DFT results

Compound & Symmetry & Case & Functional & Volume [Å³/atom] \\
\hline
Sc3MgFeCo & R3m & - & r²SCAN & 18.8 \\
Cu2Pd3Te4 & P4mm & - & r²SCAN+rVV10 & 21.6 \\
WOI2 & P4_2/mmc & - & r²SCAN+rVV10 & 26.0 \\
TaWTe5 & C2/m & no spin & r²SCAN+rVV10 & 26.9 \\
MgMn2MoO6 & P2_1 & - & r²SCAN+U & 11.6 \\
In2NbO5 & P1 & - & r²SCAN & 13.8 \\
CdTh5Se4 & Cmcm & - & r²SCAN+rVV10 & 26.6 \\
Na5SiP3 & P2_1/c & - & HSE06 & 20.9 \\